Si6C5Ge in R3, no. 146; r2SCAN meta-GGA; theoretical largest energy gap near the Fermi level 1.792 eV; theoretical highest occupied to lowest unoccupied eigenvalue gap 1.792 eV
aluminium chloride in C2/m, no. 12, neutral interstitial O atom (O(i)), biaxial ε_∥ = -1.5% on (001), 32 atoms/cell; PBE+D3(BJ); theoretical largest energy gap near the Fermi level 3.349 eV; theoretical highest occupied to lowest unoccupied eigenvalue gap 3.349 eV
ordered AlP0.75As0.25 in Amm2, no. 38, with -1% equibiaxial strain applied parallel to (001); HSE06 hybrid DFT; theoretical largest energy gap near the Fermi level 1.929 eV; theoretical highest occupied to lowest unoccupied eigenvalue gap 1.929 eV
anatase-type stannic oxide in I41/amd, no. 141, substitutional P on the O site (P(O)), 1-in-20 replacement; mBJ; theoretical largest energy gap near the Fermi level 2.227 eV; theoretical highest occupied to lowest unoccupied eigenvalue gap 2.227 eV [measured: undoped SnO2 (tetragonal, P42/mnm): band gap 3.6 eV]
ZrSn3O8 in Immm; HSE06@PBE; theoretical largest energy gap near the Fermi level 3.517 eV; theoretical highest occupied to lowest unoccupied eigenvalue gap 3.517 eV
AlGa3P4 in P-43m; r2SCAN meta-GGA; theoretical largest energy gap near the Fermi level 1.887 eV; theoretical highest occupied to lowest unoccupied eigenvalue gap 1.887 eV
ordered Sc0.6In0.4N in R-3m, no. 166, neutral antisite Sc on the In sublattice (Sc(In)), 30 atoms/cell; GGA-PBEsol; theoretical largest energy gap near the Fermi level 1.078 eV; theoretical highest occupied to lowest unoccupied eigenvalue gap 1.078 eV
wurtzite magnesia; HSE06@PBE; theoretical largest energy gap near the Fermi level 5.150 eV; theoretical highest occupied to lowest unoccupied eigenvalue gap 5.150 eV [measured: MgO (rocksalt, Fm-3m): band gap 7.5 eV (approximate value)]
rock-salt sodium fluoride in Fm-3m, no. 225, substitutional Cl on the F site (Cl(F)), 1-in-16 replacement; HSE06@PBE; theoretical largest energy gap near the Fermi level 7.519 eV; theoretical highest occupied to lowest unoccupied eigenvalue gap 7.519 eV [measured: undoped NaF (Fm-3m): band gap 11.9 eV]
rhodium trifluoride in R-3c, no. 167, neutral Rh vacancy (V(Rh)), 32 atoms/cell; r2SCAN meta-GGA (remark: doubtful); theoretical largest energy gap near the Fermi level 0.389 eV
t-zirconium dioxide, substitutional Ta on the Zr site (Ta(Zr)), with 12.5% tantalum; HSE06 hybrid DFT; theoretical largest energy gap near the Fermi level 4.268 eV; theoretical highest occupied to lowest unoccupied eigenvalue gap 0.891 eV; total spin magnetic moment of the cell 0.998 Bohr magnetons; maximum atom-resolved spin moment 0.728 Bohr magnetons [measured: undoped ZrO2 (tetragonal, P42/nmc): band gap 5.8 eV]
GeSi2N4 in P21/m, no. 11, neutral interstitial H atom (H(i)), 28 atoms/cell; GGA-PBEsol; theoretical largest energy gap near the Fermi level 2.215 eV; theoretical highest occupied to lowest unoccupied eigenvalue gap 0.000 eV